Simulation summary

Ra3SiO (Pnma), La on Ra's site by derived from HSE06, and from a hydrogen-like model (on r2SCAN+rVV10's band mass), and from the study of a defect (r2SCAN+rVV10, against HSE06's band edges) -> formation energy of ionized La with the Fermi level at the conduction band minimum 0.86 eV